Formula; Space group; System; Theory; Remark; Axial ⁹¹Zr hyperfine coupling b (A∥ = a + 2b) [MHz]
monoclinic ZrO2; P21/c; Si on Zr's site next to Si on Zr's site, charge -1, spin 1/2, about C1 symmetry, nucleus: Zr with 7 O at 2.08 to 2.46 Å, with the most spin; DD-PBE0 on HSE06 geometries; "hardly checked against measurements for such a metal; this charge is never the stable one; the orbital term is left out, and may be large; the isotropic part lacks core polarization"; -10.4